DFT results

Y2S3 (Pnma), (010) facet, thickness t = 5.7 Å by MACE-MPA-0 (machine-learned potential) -> γ_surf 0.79 J/m2
Ca2CdO3 (P-3m1), (10-10) surface, 5.9 Å film by DFT (PBEsol) -> γ_surf 1.48 J/m2
V5Mo7 (C2/m), (100) surface, 12.9 Å film by HSE06 hybrid DFT (remark: doubtful: it includes the strain energy of another functional's geometry) -> γ_surf 3.17 J/m2
Zn4VTi (P4/mmm), (110) facet, thickness t = 3.8 Å by PBEsol+SOC -> γ_surf 1.61 J/m2
Cd3Se2Te (Imm2), (010) facet, thickness t = 19.8 Å by DFT-LDA (remark: doubtful: it includes the strain energy of another functional's geometry) -> γ_surf 0.49 J/m2
Al5Ni4Ru (C2/m), (100) facet, thickness t = 11.8 Å by HSE06 hybrid DFT (remark: doubtful: it includes the strain energy of another functional's geometry) -> γ_surf 1.98 J/m2
Zn2SiO4 (I-42m), (100) surface, 11.8 Å film by MACE-MPA-0 (machine-learned potential) -> γ_surf 0.80 J/m2
ZnIrScY (F-43m), (110) facet, thickness t = 4.7 Å by vdW-DF3-opt1 (remark: doubtful: it includes the strain energy of another functional's geometry) -> γ_surf 1.23 J/m2
NiTa2O6 (P42/mnm), (001) surface, 9.0 Å film by r2SCAN meta-GGA -> γ_surf 2.43 J/m2
NiPt2Mg (I4/mmm), (100) facet, thickness t = 3.9 Å by HSE06 hybrid DFT (remark: doubtful: it includes the strain energy of another functional's geometry) -> γ_surf 1.76 J/m2
Ag3LaSb2 (P-3m1), (10-10) facet, thickness t = 12.0 Å by mBEEF (remark: doubtful: it includes the strain energy of another functional's geometry) -> γ_surf 0.69 J/m2
Ag2Te2S (C2/m), (010) facet, thickness t = 4.2 Å by DFT (PBEsol) -> γ_surf 0.30 J/m2
U2N2Te (I4/mmm), (101) surface, 3.7 Å film by DFT-LDA -> γ_surf 1.42 J/m2
TaWVC3 (P3m1), (11-20) facet, thickness t = 4.6 Å by HSE06 hybrid DFT (remark: doubtful: it includes the strain energy of another functional's geometry) -> γ_surf 3.15 J/m2
Al3In2P3Sb2 (R3m), (11-20) facet, thickness t = 6.2 Å by HISS (remark: doubtful: it includes the strain energy of another functional's geometry) -> γ_surf 0.68 J/m2
Al5CoRu4 (P4/mmm), (101) facet, thickness t = 11.6 Å by DFT-LDA (remark: doubtful: it includes the strain energy of another functional's geometry) -> γ_surf 2.96 J/m2
V5Ge (Cmmm), (100) facet, thickness t = 4.1 Å by HSE06 hybrid DFT (remark: doubtful: it includes the strain energy of another functional's geometry) -> γ_surf 2.48 J/m2
Ni3Te2Se4 (C2/m), (110) facet, thickness t = 14.4 Å by MACE-MPA-0 (machine-learned potential) -> γ_surf 0.58 J/m2
marcasite-type NiSe2, (001) facet, thickness t = 5.4 Å by HSE06 hybrid DFT (remark: doubtful: it includes the strain energy of another functional's geometry) -> γ_surf 0.30 J/m2
Al5NiRh6 (Cmmm), (010) facet, thickness t = 12.6 Å by HSE06 hybrid DFT (remark: doubtful: it includes the strain energy of another functional's geometry) -> γ_surf 2.27 J/m2
CoRuTa2Si2 (R-3m), (11-20) facet, thickness t = 7.8 Å by BEEF-vdW (remark: doubtful: it includes the strain energy of another functional's geometry) -> γ_surf 1.99 J/m2
Zn3Mg2STe4 (R3m), (11-20) facet, thickness t = 8.6 Å by DFT (PBEsol) -> γ_surf 0.34 J/m2
KClF2 (R-3m), (11-20) surface, 8.6 Å film by DFT (PBEsol) -> γ_surf 0.15 J/m2
half-Heusler ScNiBi (F-43m), (110) surface, 8.7 Å film by r2SCAN meta-GGA -> γ_surf 1.28 J/m2
rutile MgF2 (P42/mnm), (110) facet, thickness t = 16.4 Å by r²SCAN+D4 -> γ_surf 0.87 J/m2
Cu2Hf (P6/mmm), (10-11) facet, thickness t = 20.1 Å by HSE06 hybrid DFT (remark: doubtful: it includes the strain energy of another functional's geometry) -> γ_surf 1.68 J/m2
CdMgSSe (Pmc21), (010) facet, thickness t = 7.2 Å by r²SCAN+D4 -> γ_surf 0.46 J/m2
Co3Al4 (R-3m), (10-11) surface, 6.8 Å film by EAM (force field) -> γ_surf 2.42 J/m2
AuPd6Sb2 (C2/m), (010) facet, thickness t = 4.1 Å by r2SCAN meta-GGA -> γ_surf 1.13 J/m2
NiCoSi2 (P21), (100) facet, thickness t = 13.2 Å by PET-OMat-S (machine-learned potential) -> γ_surf 1.66 J/m2
MgSc3In2 (P-3m1), (10-10) surface, 4.3 Å film by r²SCAN+D3(BJ) -> γ_surf 1.46 J/m2
Ru3Mo2W (P-6m2), (11-20) facet, thickness t = 6.9 Å by DFT-LDA (remark: doubtful: it includes the strain energy of another functional's geometry) -> γ_surf 3.39 J/m2